copper (Cu) (Fm3̄m), random substitution of copper by zinc, defect-to-lattice-site ratio 5.8:100, frozen ions, orientationally averaged; r2SCAN + Kubo-Greenwood on PBEsol geometries; electrical resistivity in the T → 0 limit 1.2 μΩ·cm; ratio of residual resistivity ρ0 to defect content 0.21 μΩ cm per % of sites
cubic yttrium oxide (Ia3̄), complex of the oxygen self-interstitial and the oxygen self-interstitial, charge -1, spin 1/2, about C1 symmetry, nucleus: O with 1 O at 1.46 Å and 3 Y at 2.29 to 2.40 Å, part of the defect, 4.46 Å from the atom with the most spin; HSE (remark: this charge is never the stable one); Fermi contact hyperfine coupling a_iso of ¹⁷O -1.25 MHz; A_dip(¹⁷O) (A∥ = A_iso + 2A_dip) -0.53 MHz; quadrupolar coupling constant χ of oxygen-17 -18.6 MHz; nuclear quadrupole coupling asymmetry η 0.08; Voronoi spin population of the atom 0.003 electrons; p contribution to the site's PAW-sphere spin magnetisation 0.002 electrons
perovskite CaTiO3 with 2 Bi for Ca and 1 Ca vacancy in 8 formula units, lowest arrangement found, stress-free, space group Pm, pseudocubic axes a ≤ b ≤ c, single domain at 0 K and fixed strain; GGA-PBEsol (remark: the same calculation in r2SCAN+rVV10 missed its lab check; the perovskite cell's tilts and polarity may come from its cation order; the cell is polar, so this may be a frozen ferroelectric's response; r2SCAN+rVV10 overestimates undoped CaTiO3's permittivity); static relative permittivity εr (lowest principal value) 102; intermediate principal value of the static permittivity tensor 223; static dielectric constant κ along the highest-permittivity principal axis 280
bare Si₀.₅Ge₀.₅(100) with buckled dimers (p(2×2)), etch step XeF2(g) → F (on 1 Si) + XeF (on 1 Ge) (XeF2 breaking its Xe-F bond), A_cell = 1.22 nm²; r2SCAN+rVV10 (remark: one random arrangement of the alloy); ZPE correction to the reaction energy (separated reactants → product) 0.04 eV